We ran RPBE on Ag self-diffusion along the Σ17 (410)[001] symmetric tilt grain boundary in fcc Ag (remark: the same calculation in r2SCAN missed its lab check; may depend on the cell's width) and found that its activation energy in the easiest direction minus the bulk's is -0.96 eV.

We ran DFT (r2SCAN) on O diffusion along the Σ9 (114)[1-10] symmetric tilt grain boundary in bcc Mo (remark: this method missed its lab check; the saddle lies below the minimum in this method, so it's no true barrier) and found that its activation energy in the easiest direction minus the bulk's is 0.91 eV and its activation energy in the easiest direction minus the bulk's, plus the segregation energy is -1.53 eV.

We ran DFT (r2SCAN) on Re diffusion along the Σ5 (210)[001] symmetric tilt grain boundary in fcc Ir (remark: this method missed its lab check; not relaxed in its magnetic state) and found that its activation energy in the easiest direction minus the bulk's is -1.77 eV and its activation energy in the easiest direction minus the bulk's, plus the segregation energy is -1.83 eV.

When Al self-diffusion along the Σ11 (113)[1-10] symmetric tilt grain boundary in fcc Al is calculated with RPBE (remark: the same calculation in r2SCAN missed its lab check; may depend on the cell's width), the activation energy in the easiest direction minus the bulk's is -0.47 eV.

We ran DFT (r2SCAN) on Rh self-diffusion along the Σ5 (001) twist grain boundary in fcc Rh (remark: this method missed its lab check; may depend on the cell's width) and found that its activation energy in the easiest direction minus the bulk's is -2.05 eV.

We ran RPBE on Mo self-diffusion along the coincidence interface of Mo(110) with bcc Ta(110) (matched at 9:8 surface cells, rotated by 19.5°, Ta strained by 1.1% and 1.1%) (remark: the same calculation in r2SCAN missed its lab check; an idealized interface; metastable, as the host can rebuild around the defect; the defect probably lies lower away from the interface; an atom of the conductor has entered the other material) and found that its activation energy in the easiest direction minus the bulk's is 0.33 eV.

We ran RPBE on Rh self-diffusion along the coincidence interface of Rh(111) with bcc Ta(110) (matched at 6:5 surface cells, rotated by 19.5°, Ta strained by -0.4% and -2.4%) (remark: the same calculation in r2SCAN missed its lab check; an idealized interface; metastable, as the host can rebuild around the defect; the defect probably lies lower away from the interface) and found that its activation energy in the easiest direction minus the bulk's is -0.55 eV.

We ran DFT (PBEsol) on grain boundary diffusion of Pd along the Σ5 (310)[001] symmetric tilt grain boundary in fcc Au (remark: the same calculation in r2SCAN missed its lab check; may depend on the cell's width) and found that its activation energy in the easiest direction minus the bulk's is -0.59 eV and its activation energy in the easiest direction minus the bulk's, plus the segregation energy is -0.57 eV.

We ran DFT (r2SCAN) on Cu self-diffusion along the Σ9 (111)/(-1-15)[1-10] asymmetric tilt grain boundary in fcc Cu (remark: this method missed its lab check; may depend on the cell's width) and found that its activation energy in the easiest direction minus the bulk's is -0.93 eV.